We ran LDA on HfZrTi2N4 in I4/mmm and found that its average DOS within approximately ±0.2 eV of the Fermi level is 0.399 states/eV per atom.